First-principles data

r2SCAN predicts that CuAlTeS (Cc) (remark: signs depend on the cell's orientation) has a piezoelectric matrix element d11 (strain-charge form) of -2.0 pC/N, a piezoelectric matrix element d12 (strain-charge form) of -0.1 pC/N, a piezoelectric matrix element d13 (strain-charge form) of 1.4 pC/N, a piezoelectric matrix element d15 (strain-charge form) of -0.8 pC/N, a piezoelectric matrix element d24 (strain-charge form) of 1.0 pC/N and a piezoelectric matrix element d26 (strain-charge form) of -0.3 pC/N.

HSE06+SOC predicts that chalcopyrite ZnGeP2 (#122) has an intrinsic σ/τ at 900 K of 9e-05 ×10¹⁸ per Ω m s.